Simulation summary

With HSE06@PBE, we obtain for orthorhombic SnGeSeTe (Pmn2₁, #31) (uniaxial strain ∥ [100]: +0.75%) a calculated smallest direct gap of 0.862 eV.